Calculated properties

wurtzite GaN in P63mc, Cd on Ga's site next to In on Ga's site, charge 0, spin 1/2, about Cs symmetry, nucleus: Ga with 4 N at 1.94 to 1.95 Å, 4.36 Å from the atom with the most spin, mean of 2 alike by PBEsol on HSE06 geometries (remark: the isotropic part lacks core polarization) → A_iso(⁶⁹Ga) -8.50 MHz, b(⁶⁹Ga) (axial hf term, A∥ = a + 2b) 0.52 MHz
beta-gallium sesquioxide in C2/m, monoclinic, complex of a Be substitutional on Ga and an Al substitutional on Ga (Be_Ga–Al_Ga), charge +1, spin 1, on the Ga site with 4 O at a mean 1.84 Å and the Ga site with 6 O at a mean 2.00 Å, about C1 symmetry, nucleus: Ga with 6 O at 1.91 to 2.18 Å, 2.18 Å from the atom with the most spin by DD-PBE0 on HSE06 geometries (remark: the isotropic part lacks core polarization) → A_iso(⁶⁹Ga) -19.2 MHz, b(⁶⁹Ga) (axial hf term, A∥ = a + 2b) -0.09 MHz